| Crystal | Space group | Case | Functional | Result |
|---|---|---|---|---|
| Ca2SiB2O7 | P-421m | - | r2SCAN | formation energy -3.1 eV/atom |
| Ba2LaRuO6 | C2/m | - | r2SCAN and HSE06 | highest polar LO phonon frequency 697 1/cm |
| Ca3CoRhO6 | P-1 | at 300 K | r2SCAN+U | frequency at 50% cumulative lattice thermal conductivity 67 1/cm; frequency at 90% cumulative lattice thermal conductivity 260 1/cm |
| Bi2 Ge1 O5 | Cmc2₁ | - | r2SCAN | compressive thermal stress along a per unit temperature rise in a fixed cell at room temperature 2.1 MPa/K; compressive thermal stress along b per unit temperature rise in a fixed cell at room temperature 2.1 MPa/K; thermal pressure coefficient along the c axis at room temperature 1.7 MPa/K |
| Al2 Ge2 O7 | P2₁/c | - | r2SCAN | E_above_hull 73 meV/atom; cohesive energy (E_coh) 5.60 eV/atom; ρ 4.14 g/cm³ |
| Ag1 F6 In1 Ni1 | P3̄1c | 300 K | r2SCAN+U | median MFP of heat-carrying phonons 6.7 nm; median phonon group velocity (heat-carrying modes) 1.6 km s⁻¹; κ-weighted median phonon relaxation time 3.9 ps |
| BiTaO4 | Pnna | - | r2SCAN | average linear thermal expansion coefficient at 100 K 1.5 ×10⁻⁶ K⁻¹; average linear thermal expansion coefficient at 200 K 2.6 ×10⁻⁶ K⁻¹; average linear thermal expansion coefficient at room temperature 3.4 ×10⁻⁶ K⁻¹; average linear thermal expansion coefficient at 400 K 3.8 ×10⁻⁶ K⁻¹; average linear thermal expansion coefficient at 500 K 4.1 ×10⁻⁶ K⁻¹; average linear thermal expansion coefficient at 700 K 4.3 ×10⁻⁶ K⁻¹ |
| Cu1 O1 Se1 Y1 | P4/nmm | CB electrons | r2SCAN with spin–orbit coupling | Seebeck coefficient at room temperature and a carrier concentration of 1e+18 cm⁻³ -336 uV/K; Seebeck coefficient at room temperature and a carrier concentration of 1e+19 cm⁻³ -155 uV/K; Seebeck coefficient at room temperature and a carrier concentration of 1e+20 cm⁻³ -45 uV/K |